DFT results

With PBEsol, we obtain for ZrPd6Au (P4/mmm) a shear modulus of 66 GPa and a Young's modulus of 177 GPa.